Calculated properties

When the gas-phase ion-pair formation e⁻ + MnCp(CO)2(OH2) → Mn(CO)2(OH2)⁺ + Cp⁻ + e⁻ is calculated with B2GP-PLYP-D3(BJ)//ωB97X-D3(BJ) (remark: not checked against measurements; spin-contaminated), the thermodynamic threshold energy at 0 K is 8.71 eV.
When the reaction AlH3(N(CH3)3)* → AlH2(N(CH3)3)* + H* on Ru(0001) precovered with 1.3 hfac per nm² (1.59 nm² cell, hfac: hexafluoroacetylacetonate) is calculated with harmonic transition-state theory on RPBE//rev-vdW-DF2 (remark: it may split as it lands; may be too fast, as any rise to the separated fragments isn't counted), the decadic logarithm of the forward rate coefficient in s⁻¹ at 200 °C is 12.6, the decadic logarithm of the forward rate coefficient in s⁻¹ at 300 °C is 12.8 and the decadic logarithm of the forward rate coefficient in s⁻¹ at 400 °C is 12.9.
We ran RPBE + harmonic transition-state theory on rescaled r2SCAN geometries and vibrations on interstitial F (F_i) diffusion in niobium boride NbB2 [P6/mmm] (highest-D direction, (001) in-plane) (remark: not checked against measurements; the real crystal is probably full of vacancies, unlike this ideal one; most of the impurity would be trapped at vacancies, so a measured diffusivity would be lower) and found that its log₁₀ D (D in m²/s) at 100 °C is -12.3, its log₁₀ D (D in m²/s) at 400 °C is -9.9, its log₁₀ D (D in m²/s) at 800 °C is -8.8, its Arrhenius activation energy Ea of diffusion at 400 °C is 0.40 eV and its log10 of the diffusion pre-exponential factor D0 (m²/s) at 400 °C is -6.9.
We ran PBEsol on HSE06 geometries on Hg on C's site in C [Fd-3m] (charge +1, spin 3/2, about Td symmetry) and found that its total spin population on the C atoms is 2.61 electrons and its total spin population on the Hg atoms is 0.39 electrons.
When Si-site Sb in sinoite (Si2N2O) (M_tot = 0 μ_B at q = -1, M_tot = 1 μ_B at q = -2) is calculated with DD-r2SCAN (remark: one charge is never the lowest (negative U); the same atoms are lower as another defect; such values missed their lab check), the lattice relaxation energy in charge state -1, starting from the relaxed structure of charge state -2 is 1.82 eV, the HR factor, q = -1, starting at the q = -2 geometry is 58, the effective phonon energy ħΩ in charge state -1, along the -1/-2 configuration coordinate is 28 meV, the lattice relaxation energy in charge state -2, starting from the relaxed structure of charge state -1 is 1.57 eV, the HR factor, q = -2, starting at the q = -1 geometry is 36 and the effective phonon energy ħΩ in charge state -2, along the -1/-2 configuration coordinate is 39 meV.
When the gas-phase conversion of NbF5 to NbBrF4 via protonolysis by HBr with release of HF is calculated with r2SCAN-D4//ωB97X-D3(BJ) (remark: the same calculation in ωB97M-V missed its lab check on transition metals' reaction enthalpies), the heat of reaction ΔH at 298 K is 32.8 kJ/mol.
When vacancy-assisted Pd migration in titanium aluminum carbide Ti2AlC [P6_3/mmc] (occupying the Al lattice site, associated with a missing Al atom) is calculated with optB86b-vdW on r2SCAN geometries (remark: not checked against measurements; activation energies built on it missed their lab check), the Em in the (001) plane is 0.86 eV and the maximum saddle-point energy of the dopant-moving jumps, with the lowest dopant–vacancy pair as zero is 0.18 eV.
We ran HSE06 on a vanadium interstitial defect in diamond-cubic Ge (at the measured lattice, charge +2, spin 3/2, about Td symmetry, nucleus: V with 10 Ge at 2.58 to 2.86 Å, part of the defect and with the most spin) (remark: not checked against measurements) and found that its ⁵¹V quadrupolar coupling constant is 0.00 MHz.